First-principles data

At the r²SCAN level, wolframite-type ScTaO4 (P2/c) shows a bulk modulus of 190 GPa.
At the r²SCAN level, Hf4 Ir4 Pt3 Sb7 Sc3 (No. 44) shows a bulk modulus of 147 GPa.